Relaxed structures from a DFT study of a free-standing (101) film of 4 cation layers cut from anatase (I41/amd) TiO2; 2×1 cell, with 2 × (O replaced by NH) on each face per 39 Å² cell

They can include metastable forms, forms that only their symmetry keeps from distorting, and reference structures, such as a clean host or a free molecule. Many lattices were held, and may come from another functional. Learned potentials proposed many of the starting structures, and made any amorphous part.

A film (4 H, 4 N, 28 O and 16 Ti atoms), relaxed in r2SCAN+rVV10:
52
Lattice="7.5494 0 0 1.8873 5.1251 0 0 0 28.5" pbc="T T F"
H 8.25 2.992 7
H 6.601 3.008 7.137
N 7.476 3.155 7.635
O 3.843 3.175 7.822
O 3.788 0.206 8.443
N 7.546 0.12 8.508
Ti 3.784 4.781 8.715
Ti 7.576 4.852 8.805
O 1.908 1.663 9.234
Ti 3.783 2.009 9.243
O 5.658 1.63 9.317
Ti 7.58 1.825 9.343
O 3.804 3.821 10.221
O 7.531 3.799 10.224
O 7.577 1.542 11.31
O 3.76 1.555 11.297
Ti 7.551 3.324 12.143
Ti 3.781 3.305 12.153
O 1.892 3.711 12.233
O 5.667 3.704 12.246
O 1.893 0.075 12.787
O 5.667 0.084 12.767
Ti 3.774 0.47 12.846
Ti 7.56 0.446 12.878
O 3.774 2.248 13.69
O 7.558 2.251 13.689
O 3.784 0.057 14.811
O 7.55 0.053 14.812
Ti 7.547 1.859 15.623
Ti 3.784 1.835 15.655
O 1.891 2.221 15.735
O 5.665 2.23 15.714
O 3.779 3.726 16.255
O 7.553 3.719 16.268
Ti 5.664 4.125 16.348
Ti 1.895 4.106 16.359
O 3.798 0.75 17.204
O 7.53 0.762 17.191
O 1.914 3.631 18.277
O 5.64 3.61 18.28
Ti 7.527 0.48 19.158
O 1.899 0.675 19.183
Ti 3.775 0.296 19.258
O 5.65 0.643 19.266
Ti 1.869 2.578 19.696
Ti 5.662 2.649 19.786
N 7.561 2.185 19.993
O 3.769 2.099 20.059
O 5.602 4.256 20.679
N 1.968 4.275 20.866
H 2.842 4.423 21.366
H 8.742 4.439 21.5

A film (4 H, 4 N, 28 O and 16 Ti atoms), relaxed in r2SCAN+rVV10:
52
Lattice="7.5494 0 0 1.8873 5.1251 0 0 0 28.5" pbc="T T F"
H 6.893 2.96 7.003
H 8.544 3.017 7.166
N 7.656 3.157 7.643
O 3.716 3.155 7.798
N 3.79 0.14 8.419
O 7.554 0.176 8.495
Ti 3.817 4.745 8.699
Ti 7.472 4.861 8.781
Ti 3.758 1.938 9.194
O 1.876 1.626 9.287
O 5.688 1.64 9.257
Ti 7.584 1.873 9.396
O 3.808 3.819 10.218
O 7.516 3.767 10.209
O 3.782 1.543 11.281
O 7.551 1.53 11.307
Ti 3.782 3.301 12.11
Ti 7.54 3.33 12.15
O 1.889 3.706 12.22
O 5.663 3.699 12.246
O 1.889 0.077 12.772
O 5.664 0.071 12.767
Ti 3.768 0.475 12.832
Ti 7.564 0.43 12.889
O 3.766 2.243 13.673
O 7.56 2.247 13.684
O 3.781 0.055 14.803
O 7.546 0.05 14.807
Ti 3.781 1.838 15.633
Ti 7.541 1.863 15.62
O 1.888 2.222 15.728
O 5.661 2.231 15.702
O 3.775 3.727 16.246
O 7.549 3.719 16.264
Ti 5.659 4.132 16.34
Ti 1.894 4.102 16.358
O 3.795 0.752 17.193
O 7.527 0.764 17.184
O 1.913 3.634 18.272
O 5.637 3.612 18.273
Ti 3.773 0.3 19.246
Ti 7.524 0.485 19.153
O 1.897 0.68 19.177
O 5.647 0.647 19.258
Ti 1.867 2.581 19.693
Ti 5.658 2.654 19.78
N 7.559 2.189 19.988
O 3.767 2.103 20.052
O 5.6 4.262 20.67
N 1.967 4.28 20.861
H 2.842 4.428 21.359
H 8.743 4.444 21.497

A film (4 H, 4 N, 28 O and 16 Ti atoms), relaxed in r2SCAN+rVV10:
52
Lattice="7.5494 0 0 1.8873 5.1251 0 0 0 28.5" pbc="T T F"
H 3.107 2.954 7.013
H 4.759 3.006 7.169
N 3.874 3.149 7.649
O 7.489 3.147 7.8
N 7.561 0.133 8.424
O 3.775 0.171 8.498
Ti 7.586 4.739 8.696
Ti 3.698 4.853 8.788
Ti 7.529 1.928 9.197
O 1.909 1.633 9.265
O 5.646 1.62 9.289
Ti 3.805 1.87 9.407
O 3.742 3.761 10.215
O 7.573 3.816 10.219
O 3.774 1.525 11.317
O 7.552 1.54 11.286
Ti 7.549 3.305 12.098
Ti 3.768 3.318 12.167
O 1.883 3.701 12.242
O 5.662 3.699 12.233
O 1.888 0.066 12.777
O 5.659 0.075 12.777
Ti 7.541 0.461 12.833
Ti 3.784 0.434 12.911
O 3.771 2.243 13.694
O 7.546 2.246 13.675
O 3.773 0.053 14.825
O 7.548 0.055 14.805
Ti 7.535 1.864 15.588
Ti 3.778 1.837 15.666
O 1.882 2.232 15.722
O 5.66 2.223 15.722
O 3.774 3.723 16.257
O 7.545 3.724 16.266
Ti 1.889 4.105 16.332
Ti 5.657 4.118 16.401
O 3.768 0.758 17.213
O 7.545 0.773 17.183
O 5.634 3.607 18.28
O 1.915 3.662 18.284
Ti 7.515 0.429 19.092
O 1.862 0.665 19.235
O 5.674 0.679 19.21
Ti 3.791 0.371 19.302
Ti 1.96 2.571 19.712
Ti 5.622 2.684 19.803
O 7.545 2.128 20.002
N 3.759 2.166 20.075
O 5.719 4.276 20.699
N 1.783 4.275 20.85
H 8.446 4.418 21.328
H 2.549 4.472 21.487
